First-principles data

Compound, Space group, System, Theory, Remark, Result
defect chalcopyrite CdAl₂Te₄, "I4̄, #82", N atom occupying a Te lattice site (N_{Te}), r²SCAN+rVV10 with HSE06 band edges, further charges may be stable, "PL FWHM (300 K, electron capture, initial charge 0) 0.36 eV"
LuRh₀.₅Ni₀.₅O₃, "Pnma, #62", random substitutional alloy, r²SCAN+U, -, average nickel–oxygen nearest-neighbour (NN) separation 2.02 angstrom; average rhodium–oxygen nearest-neighbour (NN) separation 2.01 angstrom
ZnTe, F-43m, "Fe migration by the interstitial mechanism, zinc-blende, charge 0, unpaired electrons: 2", r²SCAN, "The search reached its limit of time before it had tried every likely hop, so a lower path is likelier than usual; By HSE06's final energies the form with 4 unpaired electrons is 0.06 eV lower, but its own barrier failed a test", migration energy (E_m) for three-dimensional transport 0.47 eV
Sc₃Se, "Cmcm, #63", -, r²SCAN, -, formation energy per atom -0.89 eV atom⁻¹
YMoC₂, "Pnma, #62", "neutral C-site vacancy (V_{C}), Wyckoff position 4c at (0.16, 0.25, 0.75), C-rich limit", r²SCAN, -, formation energy without structural relaxation 0.60 eV; total magnetic moment change ΔM 0.0 μ_B
Ba₂AlS₄, "P1̄, #2", "(001) slab, top layer Ba, then S", r²SCAN+rVV10, -, calculated band gap energy at the crystal face 1.84 eV
GaAs₀.₁₁₁Sb₀.₈₈₉, "F4̄3m, #216", random substitutional alloy, r²SCAN+rVV10, -, V/N 27.7 Å³/atom
Ca8Sb5Te, I-4, "(110) surface, ending in half a plane of Te over Ca", r²SCAN+rVV10, -, WF 4.18 eV
bismuth manganite (BiMnO₃), "Pnma, #62", "neutral O-site vacancy (V_{O}), under oxygen-rich conditions, 8d position at fractional coordinates 0.21, 0.55, 0.67", r²SCAN+U, -, total magnetic moment change ΔM 2 μ_B
IGZO (InGaZnO₄), "P2/m, #10", "W atom occupying an In lattice site paired with a Ga-on-Zn antisite defect (W_{In}–Ga_{Zn}), ordered alloy", r²SCAN, -, trap level E_t − E_v (2+/3+) 1.52 eV
ordered Hf₀.₅Ti₀.₅O₂, "P1̄, #2", Nb atom occupying a Ti lattice site (Nb_{Ti}), HSE06, further charges may be stable, trap level E_t − E_v (0/+) 3.89 eV; trap depth E_c − E_t (0/+) 1.07 eV
ordered Cd₀.₅Zn₀.₅Te, "Cm, #8", "In atom occupying a Cd lattice site (In_{Cd}), Wyckoff position 2a (0, 0, 0)", r²SCAN+rVV10 with HSE06 band edges, -, no. of unpaired electrons for defect charge +1 0.00; no. of unpaired electrons for defect charge 0 1; no. of unpaired electrons for defect charge -1 0.00